Computed values

wurtzite GaN with Ca on 25% of the cation sites and Ta on 12.5% of the cation sites (stress-free, one quasi-random Ga30Ca12Ta6N48 cell, single domain) was studied in r²SCAN (remark: not checked against measurements), where its piezoelectric coefficient e31 equals -0.63 C/m2, its piezoelectric coefficient e15 equals -0.36 C/m2 and its thin-film piezoelectric stress constant e31,f (clamped) equals -0.67 C/m2.